First-principles data

Task: estimate the r2SCAN+rVV10 result for Fm-3m Pb(100) on P-4m2 Si3Ge(112) [diamond structure (110)], fit 2.
Answer: smallest cross-interface atomic separation 2.74 angstrom and dipole potential step across the interface -1.16 eV